boron diffusion along the (20-21)[1-210] symmetric tilt grain boundary in hexagonal close-packed ruthenium / PBEsol (remark: the same calculation in r2SCAN missed its lab check) / barrier to interstitial diffusion of B along [1-210] 1.01 eV / barrier to interstitial diffusion of B along [10-1-4] 3.49 eV
B diffusion along the Σ3 (111)[1-10] symmetric tilt grain boundary in fcc Ir / PBEsol (remark: the same calculation in r2SCAN missed its lab check) / barrier to interstitial diffusion of B along [1-10] 1.88 eV / barrier to interstitial diffusion of B along [11-2] 1.88 eV
B diffusion in bulk W / r2SCAN (remark: this method missed its lab check) / interstitial B hop barrier 1.70 eV